| Crystal | Symmetry | Case | Functional | Remark | Formation enthalpy [eV] |
|---|---|---|---|---|---|
| ordered In0.5Ga1.5NSb | R3m, no. 160 | neutral Sb_In, vs. pure elements, 32 atoms/cell | PET-OMat-S (machine-learned potential) | - | 1.58 |
| Ti2Nb3CN4 | P-6m2, no. 187 | neutral V_Ti, vs. pure elements, 40 atoms/cell | HSE06 | doubtful: it includes the strain energy of another functional's geometry | 3.74 |
| TaNbSi3C5 | P3m1, no. 156 | neutral Ta_Nb, vs. pure elements, 40 atoms/cell | PET-OMat-S (machine-learned potential) | - | -0.24 |
| NaHSe | Ama2, no. 40 | neutral V_Se, vs. pure elements, 24 atoms/cell | PET-OMat-S (machine-learned potential) | - | 2.13 |
| Y3Mn3S8 | R-3m, no. 166 | neutral V_Y, vs. pure elements, 28 atoms/cell | SevenNet-l3i5 (machine-learned potential) | not the ground state | 7.65 |
| BaTiNiP2 | I-4m2, no. 119 | neutral Ni_Ti, vs. pure elements, 25 atoms/cell | LDA | doubtful: it includes the strain energy of another functional's geometry | 1.93 |
| Ba6GaSb2 | P31m, no. 157 | neutral H_i, vs. pure elements, 27 atoms/cell | GGA-PBEsol | - | -0.78 |
| Ba4Ga2O | P21/m, no. 11 | neutral V_Ga (7-fold site), vs. pure elements, 28 atoms/cell | HSE06 | doubtful: it includes the strain energy of another functional's geometry | 1.20 |
| NbCoNiAl | F-43m | neutral Ni vacancy, 32-atom cell, from the pure elements | optB88-vdW | doubtful: it includes the strain energy of another functional's geometry | 0.43 |
| Sr2HfTe4 | Pbam | neutral Te vacancy (5-fold site), 28-atom cell, from the pure elements | GGA-PBEsol | - | 2.98 |
| LaMn2Al2C | P4/mmm, no. 123 | neutral Al_Mn, vs. pure elements, 24 atoms/cell | r²SCAN | doubtful: the cell may not be fully relaxed | 0.83 |
| CaB2NbO6 | R-3, no. 148 | neutral B_i, vs. pure elements, 40 atoms/cell | OFR2 | doubtful: it includes the strain energy of another functional's geometry | 1.13 |
| Ba4SrSn3O12 | Im-3m, no. 229 | neutral V_Sn, vs. pure elements, 40 atoms/cell | GGA-PBEsol | - | 11.78 |
| SrAgAl6 | P4/mmm, no. 123 | neutral V_Al (5-fold site), vs. pure elements, 32 atoms/cell | PET-MAD-S 1.6 (machine-learned potential) | - | 1.26 |
| Sc4GeS2 | P21/m, no. 11 | neutral Sc_Ge, vs. pure elements, 28 atoms/cell | GGA-PBEsol | - | 3.45 |
| Cs2As3 | Fmmm, no. 69 | neutral Cs_i, Cs-rich limit, 30-atom supercell | HSE06 | doubtful: it includes the strain energy of another functional's geometry | 0.73 |
| ordered Mg0.4Hg0.2Zn0.4Te | Imm2, no. 44 | neutral V_Te (next to 2 Hg and 2 Zn), vs. pure elements, 30 atoms/cell | r²SCAN | - | 1.73 |
| Ge5Si | P21, no. 4 | neutral V_Ge (site 2 of 5), Si-rich limit, 24-atom supercell | HSE06 | doubtful: it includes the strain energy of another functional's geometry | 3.31 |
| CaBi2RuO6 | R3 | neutral Ca-on-Bi antisite (site 2 of 2), 30-atom cell, from the pure elements | GGA-PBEsol | - | -4.09 |
| Hg3Zn2Se5 | Cm | neutral Hg-on-Se antisite (site 4 of 5), 30-atom cell, from the pure elements | GGA-PBEsol | - | 1.60 |
| Ta2Ge | I4/mcm, no. 140 | neutral V_Ge, Ta-rich limit, 24-atom supercell | rVV10 | - | 1.16 |
| Zr2AuZn | I4/mmm | neutral Zr interstitial, 32-atom cell, from the pure elements | HSE06 | doubtful: it includes the strain energy of another functional's geometry | 2.41 |
| W3GeSi5 | Fmm2 | neutral W vacancy (next to 1 Ge and 9 Si), 27-atom cell, from the pure elements | HSE06 | doubtful: it includes the strain energy of another functional's geometry | 3.53 |
| SrPd2Zn | C2/m, no. 12 | neutral V_Sr (20-fold site), vs. pure elements, 36 atoms/cell | r²SCAN+SOC | doubtful: it includes the strain energy of another functional's geometry | 1.75 |
| Sc3Al3N2O6 | C2/m | neutral Sc vacancy (6-fold site), 28-atom cell, from the pure elements | MS2 | doubtful: it includes the strain energy of another functional's geometry | 9.38 |
| Ti2Pt2S3Se5 | Pm | neutral Pt vacancy (site 2 of 2), 24-atom cell, from the pure elements | BEEF-vdW | doubtful: it includes the strain energy of another functional's geometry | 3.21 |
| Ir2Rh3 | P-1, no. 2 | neutral V_Rh (site 1 of 3), Rh-rich limit, 30-atom supercell | HSE06 | doubtful: it includes the strain energy of another functional's geometry | 2.16 |
| ordered MgSn0.5Si0.5N2 | P21, no. 4 | neutral V_N (site 1 of 4), vs. pure elements, 32 atoms/cell | GGA-PBEsol | - | 2.17 |
| CaYPt2 | P4/mmm, no. 123 | neutral Y_Pt, vs. pure elements, 32 atoms/cell | HSE06 | doubtful: it includes the strain energy of another functional's geometry | 3.19 |
| ordered Hf0.8Zr0.2C | I4/mmm, no. 139 | neutral H_i, vs. pure elements, 50 atoms/cell | r²SCAN+SOC | doubtful: it includes the strain energy of another functional's geometry | 0.79 |
| Ti3TaAl8 | Amm2, no. 38 | neutral V_Ti (site 1 of 3), vs. pure elements, 36 atoms/cell | HSE06 | doubtful: it includes the strain energy of another functional's geometry | 2.05 |
| ZrPd6Zn | P4/mmm, no. 123 | neutral V_Zn, vs. pure elements, 32 atoms/cell | HSE06 | doubtful: it includes the strain energy of another functional's geometry | 2.86 |